DFT results

F on a 3-fold site in a 4.6 nm HfO2 film over a 1.6 nm SiO2 interfacial layer with a +0.2 V dipole layer by HSE06 trap levels in a multiphonon trap-assisted tunnelling and Tsu-Esaki device model => log10 of the gate leakage in A/cm² -6.03